Simulation summary

We ran PET-OMAD-S (machine-learned potential) on tetragonal LuZnAlC$_{2}$ (P$\bar{4}$m2, no. 115) and found that its lowest zone-center optical phonon frequency (negative if imaginary) is 111.1 cm⁻¹.
We ran PBEsol on Co4GeSn (P-6m2) and found that its enthalpy of formation is 0.0 eV per atom.
We ran PBE on orthorhombic Pt$_{3}$Cu (Pmmm, no. 47) and found that its enthalpy of formation is -0.1 eV per atom.
When ZrSiC2 (P63mc) (-3% biaxial strain in the (0001) plane) is calculated with revPBE, the calculated minimum direct energy gap is 0.834 eV.